{"compound": "a-SnO2-HfO2-Al2O3 (25.7 mol% HfO2 and 11.7 mol% Al2O3, balance SnO2)", "method": "r²SCAN+rVV10", "remark": "a learned potential made the glass", "harmonic specific heat at 500 K [J g⁻¹ K⁻¹]": 0.443, "harmonic specific heat at 600 K [J g⁻¹ K⁻¹]": 0.459}
{"compound": "amorphous Zn56Si24In12Ga8 oxide", "method": "r²SCAN+rVV10", "remark": "a learned potential made the glass", "ion-clamped dielectric constant": 3.42, "static dielectric constant κ": 11.2}
{"compound": "a-SiO2-ZrO2-Al2O3 (19.5 mol% ZrO2 and 8.1 mol% Al2O3, balance SiO2)", "method": "r²SCAN+rVV10", "remark": "a learned potential made the glass", "gravimetric density [g/cm3]": 2.787, "Young's modulus E [GPa]": 69.406, "average number of nearest neighbors per cation": 4.309, "average bond length d_avg [Å]": 1.751, "energy of formation [eV per atom]": -3.085}
{"compound": "a-HfO2-Ta2O5-SiO2 (14.9 mol% Ta2O5 and 10.3 mol% SiO2, balance HfO2)", "method": "r²SCAN+rVV10", "remark": "a learned potential made the glass", "gravimetric density [g/cm3]": 8.194, "Young's modulus E [GPa]": 112.320, "average number of nearest neighbors per cation": 5.926, "average bond length d_avg [Å]": 2.042, "energy of formation [eV per atom]": -3.442}